Within r2SCAN, orthorhombic ScFe10Si2 (space group Immm) is found to have a number of 3d electrons per scandium atom in filled states of 2.0, a centre of gravity of the occupied Sc 3d states with respect to the Fermi energy of -2.07 eV, a number of 3d electrons per iron atom in filled states of 6.8, a centre of gravity of the occupied Fe 3d states with respect to the Fermi energy of -2.54 eV, a number of 3p electrons per silicon atom in filled states of 3.3 and a centre of gravity of the occupied Si 3p states with respect to the Fermi energy of -4.37 eV.
rhombohedral Cr7Mn (space group R-3m) was studied in r2SCAN, where its number of 3d electrons per chromium atom in filled states equals 5.0, its centre of gravity of the occupied Cr 3d states with respect to the Fermi energy equals -2.77 eV, its number of 3d electrons per manganese atom in filled states equals 5.6 and its centre of gravity of the occupied Mn 3d states with respect to the Fermi energy equals -3.55 eV.
Within r2SCAN, orthorhombic AgSnSbS4 (space group Imma) is found to have a number of 4d electrons per silver atom in filled states of 9.8, a normalized first moment of the occupied Ag 4d projected density of states about the VBM of -3.59 eV, a number of 5s electrons per tin atom in filled states of 1.2, a normalized first moment of the occupied Sn 5s projected density of states about the VBM of -8.76 eV, a number of 5p electrons per tin atom in filled states of 1.9 and a number of 5s electrons per antimony atom in filled states of 2.0.
Within r²SCAN+rVV10, monoclinic Ba3PtP (space group P2_1/c) is found to have a number of 5p electrons per barium atom in filled states of 6.0, a centre of gravity of the occupied Ba 5p states with respect to the Fermi energy of -14.03 eV, a number of 5d electrons per platinum atom in filled states of 9.5, a centre of gravity of the occupied Pt 5d states with respect to the Fermi energy of -2.84 eV, a number of 3p electrons per phosphorus atom in filled states of 4.9 and a centre of gravity of the occupied P 3p states with respect to the Fermi energy of -1.90 eV.
Within r²SCAN+U, Mn3FeNb8O24 (space group P2) is found to have a number of 2p electrons per oxygen atom in filled states of 4.9 and a normalized first moment of the occupied O 2p projected density of states about the VBM of -4.20 eV.
tetragonal YPtGa5 (space group P4/mmm) was studied in r2SCAN, where its number of 4p electrons per gallium atom in filled states equals 2.0 and its centre of gravity of the occupied Ga 4p states with respect to the Fermi energy equals -3.93 eV.
Within r2SCAN, Sc2ZrNiCu2Ga3 (space group Amm2) is found to have a number of 3d electrons per copper atom in filled states of 9.6, a centre of gravity of the occupied Cu 3d states with respect to the Fermi energy of -3.66 eV, a number of 4s electrons per gallium atom in filled states of 1.2, a centre of gravity of the occupied Ga 4s states with respect to the Fermi energy of -6.73 eV, a number of 4p electrons per gallium atom in filled states of 2.6 and a centre of gravity of the occupied Ga 4p states with respect to the Fermi energy of -2.80 eV.
hexagonal V5Ga4 (space group P6_3/mcm) was studied in r2SCAN, where its number of 3d electrons per vanadium atom in filled states equals 3.9, its centre of gravity of the occupied V 3d states with respect to the Fermi energy equals -1.55 eV, its number of 4s electrons per gallium atom in filled states equals 1.2, its centre of gravity of the occupied Ga 4s states with respect to the Fermi energy equals -6.87 eV, its number of 4p electrons per gallium atom in filled states equals 2.4 and its centre of gravity of the occupied Ga 4p states with respect to the Fermi energy equals -3.08 eV.
Within r2SCAN, Mg2MnRh3 (space group Cmmm) is found to have a number of 3d electrons per manganese atom in filled states of 5.5, a centre of gravity of the occupied Mn 3d states with respect to the Fermi energy of -2.63 eV, a number of 4d electrons per rhodium atom in filled states of 8.7 and a centre of gravity of the occupied Rh 4d states with respect to the Fermi energy of -2.11 eV.
Within r2SCAN, orthorhombic PtSbS (space group Pca2_1) is found to have a number of 5d electrons per platinum atom in filled states of 8.8, a centre of gravity of the occupied Pt 5d states with respect to the Fermi energy of -3.92 eV, a number of 5s electrons per antimony atom in filled states of 1.7, a centre of gravity of the occupied Sb 5s states with respect to the Fermi energy of -9.80 eV, a number of 5p electrons per antimony atom in filled states of 2.9 and a centre of gravity of the occupied Sb 5p states with respect to the Fermi energy of -4.41 eV.
Within r2SCAN, monoclinic EuV2O6 (space group C2/m) is found to have a number of 5d electrons per europium atom in filled states of 0.9, a centre of gravity of the occupied Eu 5d states with respect to the Fermi energy of -5.20 eV, a number of 4f electrons per europium atom in filled states of 6.5, a centre of gravity of the occupied Eu 4f states with respect to the Fermi energy of -0.62 eV, a number of 3d electrons per vanadium atom in filled states of 2.9 and a centre of gravity of the occupied V 3d states with respect to the Fermi energy of -5.55 eV.
trigonal HfTaSnC (space group P-3m1) was studied in r2SCAN, where its number of 5d electrons per hafnium atom in filled states equals 3.0, its centre of gravity of the occupied Hf 5d states with respect to the Fermi energy equals -3.36 eV, its number of 5d electrons per tantalum atom in filled states equals 4.0, its centre of gravity of the occupied Ta 5d states with respect to the Fermi energy equals -3.50 eV, its number of 5s electrons per tin atom in filled states equals 1.4 and its centre of gravity of the occupied Sn 5s states with respect to the Fermi energy equals -8.10 eV.
tetragonal YbPdAuSi2 (space group I-4m2) was studied in r2SCAN, where its number of 5d electrons per ytterbium atom in filled states equals 2.0, its centre of gravity of the occupied Yb 5d states with respect to the Fermi energy equals -3.96 eV, its number of 4f electrons per ytterbium atom in filled states equals 13.7, its centre of gravity of the occupied Yb 4f states with respect to the Fermi energy equals -0.33 eV, its number of 4d electrons per palladium atom in filled states equals 9.3 and its centre of gravity of the occupied Pd 4d states with respect to the Fermi energy equals -3.65 eV.
Na2TlBiI6 (space group R3) was studied in r²SCAN+rVV10, where its number of 6s electrons per thallium atom in filled states equals 2.0, its normalized first moment of the occupied Tl 6s projected density of states about the VBM equals -4.06 eV, its number of 6p electrons per thallium atom in filled states equals 1.0, its number of 6s electrons per bismuth atom in filled states equals 2.0, its normalized first moment of the occupied Bi 6s projected density of states about the VBM equals -10.51 eV and its number of 6p electrons per bismuth atom in filled states equals 2.3.
orthorhombic Mg4NiSn (space group Immm) was studied in r2SCAN, where its number of 3d electrons per nickel atom in filled states equals 9.1, its centre of gravity of the occupied Ni 3d states with respect to the Fermi energy equals -1.89 eV, its number of 5s electrons per tin atom in filled states equals 1.8, its centre of gravity of the occupied Sn 5s states with respect to the Fermi energy equals -7.60 eV, its number of 5p electrons per tin atom in filled states equals 4.3 and its centre of gravity of the occupied Sn 5p states with respect to the Fermi energy equals -2.69 eV.
Within r2SCAN, Hf3TiIn2C2 (space group P3m1) is found to have a number of 5d electrons per hafnium atom in filled states of 2.9, a centre of gravity of the occupied Hf 5d states with respect to the Fermi energy of -2.78 eV, a number of 3d electrons per titanium atom in filled states of 2.8, a centre of gravity of the occupied Ti 3d states with respect to the Fermi energy of -2.11 eV, a number of 5s electrons per indium atom in filled states of 1.2 and a centre of gravity of the occupied In 5s states with respect to the Fermi energy of -5.40 eV.